Calculated properties

| Formula | Symmetry | Case | Functional | Remark | Result |
|---|---|---|---|---|---|
| Zn2Si2P3As | C2 | Sb substitutional on As, 1 in 4 | r2SCAN meta-GGA | - | unit cell dimension a 11.90 Å; b lattice parameter 5.450 Å; cell length c 5.476 Å; average nearest-neighbor distance at the 4-coordinate dopant site 2.530 Å; change in average atomic volume 1.651 % |
| Fe15Pd | Pm-3m | neutral Fe vacancy (site 1 of 4), 32-atom cell | N12 | - | D(E) averaged from about 0.4 eV below to about 0.4 eV above EF 1.015 states/eV per atom; DOS spin polarization near EF -17.05 %; total magnetization of the cell 73.05 μB; maximum spin magnetic moment on a single atom 2.613 μB |
| Sr2CdSb2 | Cmc21 | (010) surface, 8.8 Å film | HSE06 hybrid DFT | - | surface energy γ 0.56 J/m^2 |
| Zn4Pt8Si3Ge | Cm | - | DFT (PBEsol) | - | computed E_gap 0.00 eV |
| CoRhLaAs2 | P4/nmm | Ga substitutional on As (5-fold site), 25% Ga | r2SCAN meta-GGA | - | D(E) averaged from about 0.4 eV below to about 0.4 eV above EF 0.495 states/eV per atom |
| SnGe3Si3C | Pm | - | r2SCAN meta-GGA | - | average distance between Ge and its 4 nearest neighbours 2.376 Å; average distance between Sn and its 4 nearest neighbours 2.474 Å |
| Ta3V8Au | P3m1 | neutral V vacancy (site 3 of 4), 36-atom cell | r2SCAN meta-GGA | - | mean outward relaxation of the nearest neighbours around the defect -0.142 Å; maximum atomic displacement in the host lattice 0.281 Å |
| In4Ba3Ge2 | C2/m | - | SOGGA | - | D(E) averaged from about 0.4 eV below to about 0.4 eV above EF 0.354 states/eV per atom |
| monoclinic ScOF | - | (010) surface, 10.2 Å film | DFT-LDA | - | electron affinity (EA) 1.27 eV |
| BiLa3O6 | R-3 | Br substitutional on O (site 2 of 2), 1 in 24 | r2SCAN+D3(BJ) | doubtful: it includes the strain energy of another functional's geometry | ΔE_sub 2.32 eV |
| Cd3S2Te | P63mc | Ga substituting for Cd (next to 1 S and 3 Te), 1 in 18 | vdW-DF-cx | - | computed energy separation between the highest filled and lowest empty states 0.000 eV |
| MgBa2F6 | P-3m1 | - | r2SCAN meta-GGA | - | electron effective mass 0.86 m₀ |
| Al23Co14Ge | P1 | - | HSE06 hybrid DFT | - | D(E) averaged from about 0.4 eV below to about 0.4 eV above EF 0.232 states/eV per atom |
| Mo2FeKO8 | P-3m1 | neutral native K interstitial, 36-atom cell | PBEsol+U | - | total magnetization of the cell 14 μB; maximum spin magnetic moment on a single atom 4.248 μB |
| Li2NbO3 | C2/m | (010) surface, 4.4 Å film | DFT (PBEsol) | - | surface energy γ 1.84 J/m^2 |
| CuMo | P4/mmm | (110) surface, 9.1 Å film | MS1 | - | D(E) averaged from about 0.2 eV below to about 0.2 eV above EF 1.170 states/eV per atom |
| AlRu4Sc2Mg | P4/mmm | Si substitutional on Al, 1 in 4 | r2SCAN+SOC | doubtful: it includes the strain energy of another functional's geometry | ΔE_sub -0.44 eV |
| beta-Ge3N4 | - | Ni substitutional on Ge, 1 in 18 | HSE06 hybrid DFT | - | computed energy separation between the highest filled and lowest empty states 0.697 eV; total magnetization of the cell 4 μB; maximum spin magnetic moment on a single atom 1.948 μB |
| Sc5MnCu4 | P4/mmm | - | EV93 | - | D(E) averaged from about 0.2 eV below to about 0.2 eV above EF 0.901 states/eV per atom; DOS spin polarization near EF -23.34 %; maximum spin magnetic moment on a single atom 2.132 μB |
| In6SrBa4 | P-6m2 | Al substitutional on In (10-fold site), 1 in 18 | OFR2 | - | D(E) averaged from about 0.4 eV below to about 0.4 eV above EF 0.690 states/eV per atom |
| GaCuY2 | - | (110) slab, about 7 Å thick, with Al for the outermost Ga | HSE06 hybrid DFT | - | workfunction 3.76 eV |
| CdPb3SeTe3 | Cm | (010) surface, 8.8 Å film | r2SCAN meta-GGA | - | surface energy γ 0.28 J/m^2 |
| Cu2WNbTi2 | P4mm | - | r2SCAN meta-GGA | - | polycrystalline shear wave velocity 2.412 km/s; Debye characteristic temperature from elastic data 327.7 K |
| Sn2CsBr5 | I4/mcm | - | DFT (PBEsol) | - | ΔEf -1.21 eV atom⁻¹ |